Computed values

r2SCAN meta-GGA run on MoNaN2 (P6_3/mmc, no. 194) finished: mean atomic volume = 10.9 Å^3/atom
r2SCAN meta-GGA run on Lu2Zn4HfO4S5 (C222) finished: mean atomic volume = 17.5 Å^3/atom
r2SCAN meta-GGA run on PtMg (P2_13, no. 198) finished: mean atomic volume = 16.0 Å^3/atom
r2SCAN meta-GGA run on CrWAs4 (C2/m, no. 12) finished: mean atomic volume = 16.8 Å^3/atom
r2SCANh run on Ir11Ag12SbS24 (P-3m1, no. 164) finished: mean atomic volume = 19.9 Å^3/atom
r2SCAN meta-GGA run on Ba14AgTl6F46 (P-3, no. 147) finished: mean atomic volume = 16.9 Å^3/atom
r2SCAN+rVV10 run on TbYPt6 (Fm-3m) finished: mean atomic volume = 17.0 Å^3/atom
r2SCAN meta-GGA run on Ni4Fe3Sb4 (P-43m, no. 215) finished: mean atomic volume = 17.7 Å^3/atom